| Crystal | Case | Theory | Remark | Result |
|---|---|---|---|---|
| Σ3 (111)[1-10] symmetric tilt CSL boundary in CsCl-type RuAl with Ru substituted by Sn | substituting for Ru 2.6 Å from the boundary plane, one solute atom per 0.62 nm² | DFT (r2SCAN) | not checked against measurements | solute segregation energy, referenced to a substitutional site in bulk RuAl (negative values favour segregation) 0.39 eV |
| W substituting for Al at the coincidence interface of RuAl(110) with Ta-terminated WC-type TaN(0001) | one solute atom per 1.51 nm², matched at 6:10 surface cells, rotated by 24.7°, TaN strained by 1.6% and -0.5% | RPBE | not checked against measurements; an idealized interface, with no sites tried inside the TaN | segregation energy at the most stable site, relative to a substitutional site in bulk RuAl (negative = favorable segregation) 0.11 eV |